Computed values

* Cs₂LiGdI₆ in R-3m: GGA-PBE ΔEf -1.47 eV per atom
* ScZr₂H₅ in P3m1: r²SCAN ΔEf -0.59 eV per atom